Calculated properties

With r2SCAN+rVV10, we obtain for amorphous Al72Sr17Ca11 oxynitride with 12% N (remark: a learned potential made the glass) a density of 3.326 g/cm³, a Young's modulus of 112 GPa, a mean coordination of the cations of 4.80, a mean bond length of 2.082 Å and a formation energy of -3.01 eV/atom.
Calculations on (ZrO2)0.514(La2O3)0.215(Al2O3)0.174(SiO2)0.097 glass with r²SCAN (remark: a learned potential made the glass) yield a static dielectric constant of 20.3.
Calculations on (HfO2)0.877(La2O3)0.07(SrO)0.053 glass with r²SCAN (remark: a learned potential made the glass) yield a static dielectric constant of 19.5.
With r2SCAN with HSE06's shift, we obtain for amorphous Ge21Sb11Se68 (remark: a learned potential made the glass) a refractive index at 1550 nm of 2.628.
Calculations on Si23B38N39 glass (at.%, 2.473 g/cm3) with r2SCAN with HSE06's shift (remark: a learned potential made the glass; this method failed a lab check: refractive index) yield a refractive index at 633 nm of 2.808.
Calculations on Ge25As25Se50 glass (at.%) with r²SCAN (remark: a learned potential made the glass) yield a static dielectric constant of 11.1.
Calculations on amorphous Si28Ge5Se67 with r2SCAN with HSE06's shift (remark: a learned potential made the glass; this method failed a lab check: Tauc gap, between like materials) yield a calculated Tauc gap of 2.41 eV.
Calculations on amorphous Si66Al34 oxynitride with 64% N with r²SCAN (remark: a learned potential made the glass) yield a static dielectric constant of 8.35.
With r2SCAN with HSE06's shift, we obtain for Ag10Ga10Se80 glass (at.%) (remark: a learned potential made the glass) a refractive index at 1550 nm of 3.049.
With r²SCAN, we obtain for Fe55B29P16 glass (remark: a learned potential made the glass) a density of 6.408 g/cm³, a mean coordination of 10.6, a mean bond length of 2.356 Å and a formation energy of -0.0445 eV/atom.
With r²SCAN, we obtain for non-crystalline Zr77Ni23 (remark: a learned potential made the glass) a density of 6.894 g/cm³, a mean coordination of 12.4, a mean bond length of 3.068 Å and a formation energy of -0.0955 eV/atom.
Calculations on (TiO2)0.2(La2O3)0.053(TeO2)0.747 glass with r²SCAN (remark: a learned potential made the glass) yield a static dielectric constant of 23.7.
With r2SCAN+rVV10, we obtain for B46N27H27 glass (at.%, 2.744 g/cm3) (remark: a learned potential made the glass) a Young's modulus of 454 GPa, a mean coordination of 4.35, a mean bond length of 1.598 Å, a formation energy of -0.355 eV/atom and a pressure of 30 GPa.
With r²SCAN, we obtain for Al0.5Si0.38La0.12O0.935N0.503 glass (remark: a learned potential made the glass) a formation energy of -2.43 eV/atom.
With r²SCAN, we obtain for amorphous Fe64P20Co16 (remark: a learned potential made the glass) a density of 7.301 g/cm³, a mean coordination of 12.3, a mean bond length of 2.549 Å and a formation energy of -0.121 eV/atom.
Calculations on La0.52Al0.48O0.93N0.38 glass with r2SCAN+rVV10 (remark: a learned potential made the glass) yield a density of 5.124 g/cm³, a Young's modulus of 99.4 GPa, a mean coordination of the cations of 5.35, a mean bond length of 2.258 Å and a formation energy of -2.86 eV/atom.
With r2SCAN+rVV10, we obtain for (HfO2)0.536(Al2O3)0.117(GeO2)0.212(ZrO2)0.134 glass (remark: a learned potential made the glass) a density of 7.051 g/cm³, a Young's modulus of 136 GPa, a mean coordination of the cations of 5.80, a mean bond length of 2.018 Å and a formation energy of -3.24 eV/atom.
With r²SCAN, we obtain for amorphous Sb39Se49Te12 (remark: a learned potential made the glass) a static dielectric constant of 33.2.
Calculations on non-crystalline Co66W12B22 with r²SCAN (remark: a learned potential made the glass) yield a density of 10.30 g/cm³, a mean coordination of 12.2, a mean bond length of 2.440 Å and a formation energy of 0.0754 eV/atom.
With r2SCAN with HSE06's shift, we obtain for (In2O3)0.471(ZnO)0.529 glass (remark: a learned potential made the glass) a refractive index at 633 nm of 2.164.
Calculations on (SiO2)0.718(B2O3)0.282 glass with r2SCAN with HSE06's shift (remark: a learned potential made the glass) yield a calculated Tauc gap of 8.10 eV and a refractive index at 633 nm of 1.471.
With r2SCAN with HSE06's shift, we obtain for Si$_{0.37}$Y$_{0.34}$Hf$_{0.29}$O$_{x}$ glass (remark: a learned potential made the glass) a calculated Tauc gap of 5.94 eV and a refractive index at 633 nm of 1.831.
With r²SCAN, we obtain for (Al2O3)0.274(ZrO2)0.519(La2O3)0.207 glass (remark: a learned potential made the glass) a static dielectric constant of 19.2.
Calculations on (La2O3)0.5(Y2O3)0.5 glass with r2SCAN+rVV10 (remark: a learned potential made the glass) yield a density of 5.630 g/cm³, a Young's modulus of 88.9 GPa, a mean coordination of the cations of 6.09, a mean bond length of 2.364 Å and a formation energy of -3.71 eV/atom.
Calculations on Ga26Ge38As5Se31 glass with r2SCAN+rVV10 (remark: a learned potential made the glass) yield a density of 5.034 g/cm³, a Young's modulus of 58.3 GPa, a mean coordination of 3.60, a mean bond length of 2.476 Å and a formation energy of -0.194 eV/atom.
Calculations on amorphous La68Al13Si13Ti6 oxide with r2SCAN+rVV10 (remark: a learned potential made the glass) yield a density of 5.468 g/cm³, a Young's modulus of 80.2 GPa, a mean coordination of the cations of 6.07, a mean bond length of 2.325 Å and a formation energy of -3.58 eV/atom.
With r²SCAN, we obtain for (Al2O3)0.409(HfO2)0.485(Ta2O5)0.106 glass (remark: a learned potential made the glass) a static dielectric constant of 13.0.
With r2SCAN+rVV10, we obtain for amorphous Si33B31C25N11 at 2.683 g/cm³ (remark: a learned potential made the glass) a Young's modulus of 259 GPa, a mean bond length of 1.841 Å, a formation energy of -0.00260 eV/atom and a pressure of -1.7 GPa.
Calculations on (HfO2)0.675(Al2O3)0.252(La2O3)0.073 glass with r2SCAN+rVV10 (remark: a learned potential made the glass) yield a density of 6.996 g/cm³, a Young's modulus of 136 GPa, a mean coordination of the cations of 5.76, a mean bond length of 2.070 Å and a formation energy of -3.55 eV/atom.
Calculations on Mg0.54Si0.37Ta0.09O0.752N0.502 glass with r²SCAN (remark: a learned potential made the glass) yield a formation energy of -2.129 eV/atom.
With r²SCAN, we obtain for (Ta2O5)0.73(Ga2O3)0.27 glass (remark: a learned potential made the glass) a static dielectric constant of 14.6.
Calculations on (SnO2)0.61(ZnO)0.39 glass with r²SCAN (remark: a learned potential made the glass) yield a static dielectric constant of 14.8.